With HSE, we obtain for CsSbTeO6 (space group Imma) a calculated band gap of 2.62 eV.
Calculations on calcite-type GaBO3 (space group R-3c) (no spin) with HSE yield a calculated band gap of 6.25 eV.